Computed values

Within r2SCAN, FeIrNiRh (Pmm2) is found to have a G of 117 GPa, an elastic modulus of 303 GPa, a ν of 0.29, a crystallographic density D$_x$ of 13.3 g cm⁻³, a modulus of hydrostatic compression of 243 GPa and a universal anisotropy index A^U of 1.2.
The 193Ir nuclear gamma resonance (NGR) spectrum of Ga$_2$IrSc$_4$Zn (R-3m) was studied in r2SCAN, where its Ir isomer shift relative to Ir metal equals 1.73 mm/s.
PtTe$_5$ (P2/m) was studied in r²SCAN+rVV10, where its imaginary part of the dielectric constant due to interband transitions at 0.5 eV equals 38, its imaginary part of the dielectric constant due to interband transitions at 0.75 eV equals 49, its imaginary part of the dielectric constant due to interband transitions at 1 eV equals 56, its imaginary part of the dielectric constant due to interband transitions at 1.25 eV equals 63, its imaginary part of the dielectric constant due to interband transitions at 1.5 eV equals 54 and its imaginary part of the dielectric constant due to interband transitions at 2 eV equals 27.
Sc$_2$Sn$_3$Zn$_6$ (P-62m) was studied in r2SCAN, where its Sc 3d PDOS at E$_F$ (states/eV/Sc atom) equals 0.56, its Zn 3d PDOS at E$_F$ (states/eV/Zn atom) equals 0.005, its Sn 5s PDOS at E$_F$ (states/eV/Sn atom) equals 0.012 and its Sn 5p PDOS at E$_F$ (states/eV/Sn atom) equals 0.16.